PET-OMat-S (machine-learned potential) run on MgBiSe2Br (space group C2/m) finished: minimum optical phonon frequency ω_min at the Γ point (imaginary modes negative) = 32.99 cm-1, Tr(κ_L)/3 at 300 K = 0.964 W/m-K, κ_l,avg (300 K, no isotope scattering) = 0.970 W/m-K
DFT (r2SCAN) run on Fr2NaAlF6 (francium sodium aluminum fluoride) (space group Fm-3m) finished: formation energy from the elements = -3.4 eV per atom
hybrid DFT (HSE06) run on LiAgO2 (lithium silver oxide) (space group C2/c) (remark: without LO-TO splitting) finished: highest phonon wavenumber at q = 0 (without LO–TO splitting) = 605 cm-1
vdW-DF3-opt2 run on Zr-Ti-Ni compound ZrTiNi6 (space group Cmmm) finished: calculated energy band gap = 0.0 eV